First-principles data

SiI adsorbed on Si-terminated tetragonal MoSi2(112) precovered with 7.3 Si per nm², 1.24 nm² cell by rev-vdW-DF2 (remark: the surface itself rearranges; the layer rearranges into a lower form than its reference; an adsorbed state may be short-lived; the search may have missed a lower arrangement of the layer) -> shortest bond from adsorbate Si to surface Si 2.38 angstrom, r(Si–I) within the adsorbate 2.64 angstrom